Calculated properties

ZrInTe in P4/nmm; hybrid DFT (HSE06); density of states within about 0.4 eV of the Fermi level 0.418 states/eV per atom
Sc$_2$Mo$_2$Cr$_7$Co in Pm, far configuration; DFT-LDA; density of states within about 0.4 eV of the Fermi level 1.079 states/eV per atom